Computed values

Formula & Space group & System & Method & Remark & Result \\
\hline
YbCu2Si2(100) surface & I4/mmm & 5.9 Å thick film & PBEsol & - & density of states within about 0.2 eV of the Fermi level 1.875 states/eV per atom \\
plutonium triiodide & Cmcm & 2D slab, 2-layer slab & rVV10+U & doubtful & density of states within about 0.2 eV of the Fermi level 0.556 states/eV per atom; spin polarisation near the Fermi level 84.88 % \\
LaBi2Sb2(100) surface & Cmcm & 9.0 Å thick film & LDA & - & density of states within about 0.2 eV of the Fermi level 0.614 states/eV per atom \\
C14 MgIr2(10-10) surface & - & 8.9 Å thick film & PBEsol & - & density of states within about 0.2 eV of the Fermi level 0.769 states/eV per atom \\
BaMgAuZn & R3m & (11-20) surface, 4.7 Å film & r2SCAN+SOC & - & density of states within about 0.2 eV of the Fermi level 0.638 states/eV per atom \\
Sc4AgZn & P4/mmm & - & mBEEF & - & density of states within about 0.2 eV of the Fermi level 1.432 states/eV per atom \\
YAuAgAl(110) surface & F-43m & 7.1 Å thick film & r2SCAN & - & density of states within about 0.2 eV of the Fermi level 0.673 states/eV per atom \\
HfTiMoNi(110) surface & F-43m & 4.4 Å thick film & mBEEF & - & density of states within about 0.2 eV of the Fermi level 0.815 states/eV per atom \\